We ran r2SCAN on an In atom (with a share of the trapped electrons; neighbours O at 2.15, 2.16, 2.21, 2.34 and 2.50 Å; nearest metal In at 3.04 Å; 3.4 Å from the defect) at an O vacancy holding one H (charge -1; as H on metal; the missing O was bonded to 1 In, 1 Ga and 1 Zn; nearest metals Ga at 1.8 Å, Zn at 2.1 Å, In at 2.3 Å, Zn at 2.9 Å and Zn at 3.2 Å) in reduced-density amorphous InGaZnO4 (ρ = 5.24 g cm⁻³) (remark: such values missed their lab check, which had only other elements; a learned potential made the glass; it may ionize in a larger cell; metals trap two of the electrons, and in HSE06 such forms are almost never as stable as charge +1; the sign means little, as η is near 1) and found that its C_Q(¹¹⁵In) is 162 MHz and its quadrupole asymmetry parameter η is 0.91.